Computed values

| crystal | case | theory | remark | result |
|---|---|---|---|---|
| cleavage of Si2H6* into SiH3SiH2* and H* on CoSi(100) with Co/Si termination and 1.9 preadsorbed Cp per nm² | 1.56 nm² cell | harmonic transition-state theory on optB88-vdW//rev-vdW-DF2 | the same calculation in rev-vdW-DF2 missed its lab check on clean surfaces' barriers | log10 k_b (s⁻¹ per site, unit coverages) at 300 °C 8.1; log10(reaction probability per collision from the gas) at 300 °C, site blocking by the layer ignored 0.0 |
| β-Si3N4(0001) (F: 6.0 nm⁻², NH: 6.0 nm⁻²) | etch step (*N)2SiF2 + CHF3(g) → (*N)SiF3 + *N(CHF2) (CHF3 breaking the Si-N back bond; once the site has reacted with 1 HF; the site also has a dative bond to *NH2), 1.50 nm² cell | r2SCAN+rVV10 | charges from the smooth valence density | partial charge (Bader) on the reacting silicon at the transition state 3.22 e; partial charge (Bader) on the reacting nitrogen at the transition state -2.10 e; partial charge (Bader) on the reacting carbon at the transition state 1.57 e; partial charge (Bader) on the reacting fluorine at the transition state -0.82 e |
| amorphous In-Ga-Zn oxide (In:Ga:Zn = 1:3:6) | O atom (bonded to 4 Zn; 3.35 Å from the defect) at an O vacancy holding one H (charge -1; as H on metal; the missing O was bonded to 1 In, 1 Ga and 2 Zn; nearest metals Zn at 1.5 Å, Ga at 1.7 Å, Zn at 2.0 Å, In at 2.6 Å and Ga at 3.5 Å) | DFT (r2SCAN) | not checked against measurements; a learned potential made the glass; metals trap two of the electrons, and in HSE06 such forms are almost never as stable as charge +1; without the cell's charged background, about 0.2 eV higher per unit of positive charge; with the core hole its sign may differ | initial-state chemical shift of the O 1s binding energy from its mean in the defect-free film 0.01 eV; initial-state O 1s core-level binding energy shift relative to the same atom in the defect-free structure 0.04 eV |
| Pca2₁ Hf0.5Zr0.5O2 with 3.12% Al on cation sites and 1.56% H on anion sites | stress-free, one quasi-random Zr16Hf15AlO63H cell, uniform polarization reversal through the tetragonal structure | r2SCAN+rVV10 | - | mean displacement of the anion sublattice relative to the cation sublattice 0.549 Å; anion effective charge Z_eff averaged over its displacement -1.95 e |
| C on Ga's site with added H near the interface of Al2O3 on GaN(0001) | 1.3 Å into the GaN from interface 1, the Ga face, (0001), of GaN against Al2O3 | DFT (r2SCAN) | one site in one model; one charge is only metastable; the passivant doesn't stay bonded at the defect; includes a wider rearrangement of the stack; the same calculation in HSE06 missed its lab check | (0/-2) charge transition level above the VBM of GaN 2.91 eV; (-1/-2) charge transition level above the VBM of GaN 2.67 eV |
| amorphous In-Ga mixed oxide with a molar In-to-Ga ratio of 2:1 | O atom (bonded to 2 In and 1 Ga; to 2 In and 2 Ga without the defect; 3.49 Å from the defect) at an O vacancy (charge +2; the missing O was bonded to 1 In and 2 Ga; nearest metals Ga at 2.1 Å, In at 2.2 Å, Ga at 2.6 Å, Ga at 2.8 Å and In at 3.6 Å) | DFT (r2SCAN) | not checked against measurements; a learned potential made the glass; includes a lasting rearrangement of the glass; without the cell's charged background, about 0.2 eV higher per unit of positive charge; with the core hole its sign may differ | initial-state chemical shift of the O 1s binding energy from its mean in the defect-free film -0.37 eV; initial-state O 1s core-level binding energy shift relative to the same atom in the defect-free structure -0.75 eV |
| the reaction Si(CH3)(N(CH3)2)* → SiN(CH3)2* + CH3* on W(110) | - | rev-vdW-DF2 | - | r(C···Si) of the scissile bond in the transition structure 2.49 Å; rigid-slab imaginary frequency at the first-order saddle point, given as a positive number 208 cm⁻¹; net QTAIM charge on the adsorbate in the transition state -0.57 e; ZPE correction to the forward barrier -0.06 eV |
| HF attack on the Si–N bond of Si(SiH3)2(NH2)–NHSiH3 (SiRN cluster model) in water | 3 further explicit waters, etchant at 1 mol/L, associative path | PBE0-D3(BJ)/SMD//B3LYP-D4 | this method missed its lab check; probably overstates the barrier, as another protonated group would leave first; a lower path may exist; ωB97M-V's Si-N barriers are far below those from measured etch rates | free energy of activation ΔG_act (25 °C, max. rise from reactants or any prior minimum) 61.8 kJ mol⁻¹; log10 of the Eyring rate constant per bond (s⁻¹) at 25 °C and 1 M etchant 2.0 |